Computed values

MACE-MPA-0 (machine-learned potential) predicts that InGa6Sb7 (space group R3m) has a polycrystalline shear modulus in the Voigt-Reuss-Hill approximation of 23.72 GPa, a Young's modulus (Voigt–Reuss–Hill average) of 60.98 GPa, an elastic stiffness constant C11 of 85.15 GPa, an elastic stiffness constant C12 of 30.74 GPa, an elastic stiffness constant C13 of 25.23 GPa and an elastic stiffness constant C33 of 93.35 GPa.
MACE-MPA-0 (machine-learned potential) gives LiMgNiPb (space group F-43m) a polycrystalline shear modulus in the Voigt-Reuss-Hill approximation of 35.32 GPa, a Young's modulus (Voigt–Reuss–Hill average) of 88.57 GPa, an elastic stiffness constant C11 of 90.78 GPa, an elastic stiffness constant C12 of 44.58 GPa, an elastic stiffness constant C44 of 46.94 GPa and an isotropic Poisson ratio (VRH) of 0.254.
MACE-MPA-0 (machine-learned potential) gives Ni2AgCuAl6 (space group P3m1) a polycrystalline shear modulus in the Voigt-Reuss-Hill approximation of 56.11 GPa, a Young's modulus (Voigt–Reuss–Hill average) of 144.2 GPa, an elastic stiffness constant C11 of 189.8 GPa, an elastic stiffness constant C12 of 82.35 GPa, an elastic stiffness constant C13 of 69.62 GPa and an elastic stiffness constant C33 of 183.1 GPa.
PET-OMat-S (machine-learned potential) gives Co2Pd3Ni3 (space group Pm) a polycrystalline shear modulus in the Voigt-Reuss-Hill approximation of 74.54 GPa, a Young's modulus (Voigt–Reuss–Hill average) of 195.2 GPa, an isotropic Poisson ratio (VRH) of 0.309, a polycrystalline longitudinal sound velocity of 5.170 km s⁻¹, a polycrystalline shear wave velocity of 2.718 km s⁻¹ and a Θ_D (elastic) of 388.7 K.